First-principles data

DFT-r2SCAN run on orthorhombic La4NiPd3 in Pmm2 finished: mean La Bader volume = 23.6 Å3, mean Ni Bader volume = 23.1 Å3, mean Pd Bader volume = 27.3 Å3
DFT-r2SCAN run on orthorhombic Ge4Sr3Zn4 in Immm finished: mean Sr Bader volume = 19.5 Å3, mean Zn Bader volume = 19.2 Å3, mean Ge Bader volume = 27.6 Å3
DFT-r2SCAN run on Ti9ZnBi2 in P4/mmm finished: mean Ti Bader volume = 14.9 Å3, mean Zn Bader volume = 21.8 Å3, mean Bi Bader volume = 29.9 Å3
r2SCAN+rVV10 run on SiH4Te in Amm2 finished: mean Si Bader volume = 10.8 Å3, mean H Bader volume = 11.4 Å3, mean Te Bader volume = 48.1 Å3
DFT-r2SCAN run on NaH in Fm-3m finished: mean Na Bader volume = 9.8 Å3, mean H Bader volume = 17.8 Å3
DFT-r2SCAN run on orthorhombic Fe4Sc2Si4Zr in Immm finished: mean Sc Bader volume = 10.4 Å3, mean Zr Bader volume = 14.5 Å3, mean Fe Bader volume = 13.5 Å3, mean Si Bader volume = 18.3 Å3
DFT-r2SCAN run on tetragonal MgPt12Y3 in P4/mmm finished: mean Y Bader volume = 12.1 Å3, mean Mg Bader volume = 5.0 Å3, mean Pt Bader volume = 18.8 Å3
DFT-r2SCAN run on rhombohedral Al2Cu4ScZn in R-3m finished: mean Sc Bader volume = 10.7 Å3, mean Cu Bader volume = 17.2 Å3, mean Zn Bader volume = 12.4 Å3, mean Al Bader volume = 9.8 Å3
DFT-r2SCAN run on Ti6GaSn in Pm-3 finished: mean Ti Bader volume = 14.5 Å3, mean Ga Bader volume = 24.1 Å3, mean Sn Bader volume = 28.4 Å3
r2SCAN+U run on cubic CrO3Sc in P2_13 finished: mean Sc Bader volume = 8.5 Å3, mean Cr Bader volume = 8.2 Å3, mean O Bader volume = 12.5 Å3
DFT-r2SCAN run on Ac2GeMoO8 in I-4 finished: mean Ac Bader volume = 20.7 Å3, mean Ge Bader volume = 7.8 Å3, mean Mo Bader volume = 9.9 Å3, mean O Bader volume = 14.7 Å3
DFT-r2SCAN run on Sr5CaAl2O8F2 in Fmm2 finished: mean Sr Bader volume = 15.8 Å3, mean Ca Bader volume = 11.6 Å3, mean Al Bader volume = 3.5 Å3, mean O Bader volume = 15.6 Å3, mean F Bader volume = 12.7 Å3